First-principles data

| Compound | Symmetry | Case | Functional | Remark | Result |
|---|---|---|---|---|---|
| LiNbO3-type magnesium titanate | R3c | - | r2SCAN meta-GGA | - | hole effective mass m_h* harmonically averaged over directions 1.927 m_0; G_VRH 93.22 GPa; Young's modulus (Voigt–Reuss–Hill average) 238.5 GPa; C11 338.7 GPa; C12 131.8 GPa |
| Ge3Si | P-4m2 | at 6 GPa | GGA-PBEsol | - | wavenumber of the lowest-lying optical phonon at the Brillouin zone centre (negative if imaginary) 65.12 1/cm |
| monoclinic LaYIr₂Al | C2 | - | PBEsol+U | - | density of states within about 0.4 eV of the Fermi energy 0.617 states/eV per atom |
| monoclinic MgV₂I₆ | C2/m | - | HSE06+D3(BJ) | - | V/N 30.9 Å3/atom |
| hexagonal ZnZr₃ | P6̄m2 | - | HISS+SOC | - | computed band-gap energy 0.00 eV |
| PdAgC2 | P63/mmc | - | HSE06 hybrid DFT | - | wavenumber of the lowest-lying optical phonon at the Brillouin zone centre (negative if imaginary) 33.08 1/cm |
| monoclinic Sb₂PS₂ | C2/m | - | r²SCAN+D3(BJ) | - | average electron effective mass 0.19 m_0 |
| tetragonal ordered Cd₀.₂₅Hg₀.₂₅Zn₀.₅Te | P4̄m2 | - | r2SCAN meta-GGA | - | hole effective mass m_h* harmonically averaged over directions 0.166 m_0 |
| HfSiC2 | Pmc21 | - | HSE06 hybrid DFT | - | formation energy -0.22 eV per atom |
| tetragonal Cs₄KCuO₂Se | P4/mmm | - | DFT-LDA | - | computed band-gap energy 0.58 eV |
| monoclinic Tl₂SnZn₂Te₄ | C2/m | - | HISS+SOC | - | computed direct band gap 1.278 eV |
| trigonal Hf₂ZrS₄Se₂ | P3m1 | - | HSE06+D3(BJ) | - | computed direct band gap 2.095 eV |
| rhombohedral Ga₂Al₂NSb₃ | R3m | - | HSE06 hybrid DFT | - | formation energy 0.02 eV per atom |
| orthorhombic Nb₃VCN₂ | Immm | - | HSE03 | - | density of states within about 0.2 eV of the Fermi energy 0.436 states/eV per atom |
| TaAgPtZn | I-4m2 | - | r2SCAN meta-GGA | - | formation energy -0.17 eV per atom |
| tetragonal Mg₆In₂O | P4/mmm | - | TM | doubtful: the average over energy may be far from the value at the Fermi level itself, and can even change the other way | density of states within about 0.2 eV of the Fermi energy 0.308 states/eV per atom |
| monoclinic ordered Mg₀.₂₅Cd₀.₇₅Se₀.₂₅Te₀.₇₅ | Pm | keeping the MgCd₃STe₃ lattice | HSE06 hybrid DFT | - | computed band-gap energy 1.57 eV |
| monoclinic BiAlS₃ | P2₁/m | - | HSE06 hybrid DFT | - | computed direct band gap 2.173 eV; hole effective mass m_h* harmonically averaged over directions 0.481 m_0 |
| trigonal Pt₃Ag₂Cu | P3̄m1 | +1% axial strain in the [112̄0] direction | r²SCAN+SOC | - | density of states within about 0.2 eV of the Fermi energy 0.411 states/eV per atom |
| monoclinic ordered Mg₀.₂Zn₀.₈Se₀.₆Te₀.₄ | Cm | under biaxial strain of -1% in the (001) plane | HSE12s | - | computed direct band gap 2.323 eV |
| orthorhombic Al₃NAs₂ | Imm2 | - | HSE06 hybrid DFT | - | computed band-gap energy 0.46 eV |
| cubic ScAlIn | F4̄3m | - | GGA-PBEsol | - | V/N 22.3 Å3/atom |
| tetragonal Na₂HgF₅ | P4/mmm | - | HSE06 hybrid DFT | without LO-TO splitting | maximum zone-center phonon frequency (no LO-TO splitting) 478 1/cm |
| monoclinic BeHgZn₃S₃Te₂ | Cm | - | GGA-PBEsol | - | bulk modulus B 63 GPa |